Computed values

Formula, Case, Method, Largest harmonic wavenumber [cm^-1]
[Ga(HO2)(H2O)5]2+ in water, "octahedral, singlet, ligand bound by 1 O, protonated at O; ligand, in any protonation state: peroxide", B3LYP-D4/C-PCM with no outer waters, 3791
aqueous [Ta(C3H4O3)(OH)3(H2O)], "distorted octahedral, singlet, ligand bound by 1 alcohol O and 1 carboxyl O; ligand, in any protonation state: L-lactate", B3LYP-D4/C-PCM with no outer waters, 3823
[Ce(SO4)2(OH)(H2O)5]2- (solvent: water), "dodecahedral, doublet, ligand bound by 2 sulfuryl O; ligand, in any protonation state: sulfate", B3LYP-D4/C-PCM with no outer waters, 3815
aqueous [ZnI(H2O)5]⁺ ion, "octahedral, singlet", B3LYP-D4/C-PCM with no outer waters, 3832